At the ωB97M-V/SMD//B3LYP-D4 level, the second transition state in the aqueous cleavage of the Al-As bond of AlCl2(H2O)-AsH2 (a cluster model of AlAs) by H3PO4 (3 further explicit waters, etchant at 1 mol/L, a path on which the metal first binds the new group; at this point: Al-O forms) shows an Al-As WBO (bond to leaving group) of 0.52, a q_IAO(central Al) of 1.06 e, a partial charge on the leaving arsenic from intrinsic atomic orbital analysis of 0.31 e and a WBI(Al–O, forming) of 0.11.